First-principles data

Calculations on Ca₂CdAs₂ (Cmc2₁, #36) (gap: own) with MPB, on r2SCAN yield a lower wavelength bound of a waveguide's anomalous-dispersion regime of 1038 nm.
Calculations on baddeleyite-type tantalum oxide nitride with r2SCAN yield an electronic dielectric constant of 7.89, a lowest optical phonon frequency at Γ of 130 cm⁻¹, a wavenumber of the highest vibrational mode at the Brillouin zone center with TO–LO splitting of 845 cm⁻¹ and a mean polar phonon frequency of 347 cm⁻¹.
With r2SCAN+rVV10, we obtain for Mg₃Al₂Se₆ (R3̄m, #166) a bulk modulus K of 43 GPa.
With r2SCAN with the gap of HSE06, with independent particles, we obtain for GaTaBr₈ (Cmcm, #63) an imaginary part of the film's refractive index at 193 nm of 0.48 and a film refractive index at 193 nm of 1.97.
Calculations on Tl₂Pt₃SnS₆ (P3̄m1, #164) with r2SCAN yield a crystallographic density D_x of 7.67 g/cc, a ΔE vs. competing phases of -47 meV atom⁻¹ and an E_coh per atom of 4.11 eV atom⁻¹.
Calculations on CrGeS₃ (R3̄, #148) with r2SCAN+rVV10 yield a magnetic moment of 0.00 μ_B/atom.
With r2SCAN, we obtain for BaPd2In3 (Cmcm) a ratio of the second-largest to the largest principal plasma energy of 0.98, a solar absorptivity of a planar surface of 41 %, a luminous transmittance in daylight (10 nm film) of 31 %, a negative of the ratio of the real to the imaginary part of the permittivity at 633 nm of 0.24, a reflectance (633 nm) of 56 % and a difference in %R between polarizations (λ = 633 nm) of 15 points.
Calculations on Cu₂BS₃ (Cmc2₁, #36) with HSE06 yield a calculated E_gap of 0.00 eV.
Calculations on Ag5Cr2F12 (C2/m) with r2SCAN yield a volume per atom of 14.3 Å³/atom.
With PBEsol, we obtain for the YCu₂Ge₂ (116) surface (I4/mmm, #139) a surface energy of 1.30 J/m2.
With r2SCAN, we obtain for CdMnSn₂O₆ (R3, #146) a largest local moment of 4.18 μ_B, a magnetic polarization J of 0.00 T and an energy by which FM order is favored over the best competing order of -3 meV per magnetic atom.
Calculations on Ta₃Se₂ (I4/mmm, #139) with rev-vdW-DF2 yield a calculated E_gap of 0.00 eV.
With Meep, on r2SCAN, we obtain for Ni₆AlSi (P4/mmm, #123) a WGP extinction ratio at 365 nm of 19.7 dB and a wire grid polarizer transmission (365 nm) of 63 %.
Calculations on Ta4Nb4W (I4/mmm) with r2SCAN yield a volume per atom of 17.7 Å³/atom.
Calculations on Lu₃Au₃Sb₄ (I4̄3d, #220) with r2SCAN's bands fitted to HSE06's (with spin-orbit coupling) yield an E_CBM − E_VBM of the bands used (HSE06+SOC) of 0.92 eV.
With r2SCAN+rVV10, we obtain for KPtAg (Imma, #74) a formation energy per atom of -0.13 eV atom⁻¹.